## ZrCu2Zn (space group Fm-3m), (110) surface plane, 4.3 Å film
DFT (r2SCAN) results
remark: doubtful
average DOS within approximately ±0.2 eV of the Fermi level: 0.575 states/eV per atom

## Ni2AgCu5 (space group Pmm2), (110) surface plane, 10.4 Å film
DFT (r2SCAN) results
average DOS within approximately ±0.2 eV of the Fermi level: 0.541 states/eV per atom

## Hf4AlC2Te (space group P-6m2)
r2SCAN+SOC results
average DOS within approximately ±0.2 eV of the Fermi level: 0.186 states/eV per atom

## In5P3As2 (space group R-3m), (11-20) surface plane, 7.8 Å film
BEEF-vdW results
remark: doubtful
average DOS within approximately ±0.2 eV of the Fermi level: 0.378 states/eV per atom

## Mg3Sc4Cu (space group P4/mmm), (110) surface plane, 9.2 Å film
DFT (r2SCAN) results
remark: doubtful
average DOS within approximately ±0.2 eV of the Fermi level: 1.185 states/eV per atom

## Pd4Te (space group P-421c), (110) surface plane, 7.6 Å film
r2SCAN+SOC results
average DOS within approximately ±0.2 eV of the Fermi level: 0.673 states/eV per atom

## Au2Cu8Si (space group C2/m), (100) surface, 19.0 Å film
HISS results
remark: doubtful
average DOS within approximately ±0.2 eV of the Fermi level: 0.236 states/eV per atom

## Mg4Pt3 (space group R-3m)
WC results
average DOS within approximately ±0.2 eV of the Fermi level: 0.321 states/eV per atom

## CrPd5Au6 (space group Immm), (001) surface plane, 6.0 Å film
DFT (r2SCAN) results
remark: not the ground state
average DOS within approximately ±0.2 eV of the Fermi level: 0.752 states/eV per atom
spin polarization near the Fermi level: 36.17 %
largest local spin magnetic moment μ_spin: 3.687 μB

## Pd5Ni (space group R32), (10-10) surface plane, 8.1 Å film
vdW-DF2 results
average DOS within approximately ±0.2 eV of the Fermi level: 1.583 states/eV per atom
spin polarization near the Fermi level: -58.01 %
largest local spin magnetic moment μ_spin: 1.065 μB

## Y3RhIn2Al3 (space group P-62m), (10-10) surface plane, 18.5 Å film
r2SCAN+SOC results
remark: doubtful
average DOS within approximately ±0.2 eV of the Fermi level: 0.589 states/eV per atom

## Al2AsSb (space group R-3m), (010) surface, 7.6 Å film
BEEF-vdW results
average DOS within approximately ±0.2 eV of the Fermi level: 0.449 states/eV per atom

## HfNiGe (space group P63mc), (11-20) surface plane, 8.1 Å film
WC results
average DOS within approximately ±0.2 eV of the Fermi level: 0.648 states/eV per atom

## PtNiGe2 (space group P21/m)
DFT (PBEsol) results
average DOS within approximately ±0.2 eV of the Fermi level: 0.365 states/eV per atom

## Nb4Sn3 (space group I4/mmm)
DFT (LDA) results
average DOS within approximately ±0.2 eV of the Fermi level: 0.657 states/eV per atom

## CoCu2Al4 (space group C2/m), (100) surface, 12.5 Å film
DFT (r2SCAN) results
average DOS within approximately ±0.2 eV of the Fermi level: 0.486 states/eV per atom

## Pt3Sn4 (space group C2/m), (001) surface, 10.8 Å film
MS-PBEl results
average DOS within approximately ±0.2 eV of the Fermi level: 0.498 states/eV per atom

## FePt2 (space group I41/amd), (001) surface plane, 11.5 Å film
DFT (r2SCAN) results
average DOS within approximately ±0.2 eV of the Fermi level: 0.734 states/eV per atom
largest local spin magnetic moment μ_spin: 3.603 μB

## Zr2Ni2Sn (space group P42/mnm), (100) surface, 14.0 Å film
DFT (PBEsol) results
average DOS within approximately ±0.2 eV of the Fermi level: 0.705 states/eV per atom

## PdPtSb2 (space group P-3m1), (10-10) surface, 10.7 Å film
rev-vdW-DF2 results
remark: doubtful
average DOS within approximately ±0.2 eV of the Fermi level: 0.522 states/eV per atom

## orthorhombic tungsten phosphide, (110) surface plane, 4.2 Å film
DFT (PBEsol) results
average DOS within approximately ±0.2 eV of the Fermi level: 0.522 states/eV per atom

## BaPtGe3 (space group I4mm), (100) surface, 4.6 Å film
BEEF-vdW results
average DOS within approximately ±0.2 eV of the Fermi level: 0.681 states/eV per atom

## fcc neptunium dihydride
hybrid DFT (HSE06) results
remark: not the ground state
average DOS within approximately ±0.2 eV of the Fermi level: 0.376 states/eV per atom
spin polarization near the Fermi level: 52.44 %
largest local spin magnetic moment μ_spin: 2.825 μB

## AgSn4Sb5 (space group I4/mmm)
HSE12s results
average DOS within approximately ±0.2 eV of the Fermi level: 0.443 states/eV per atom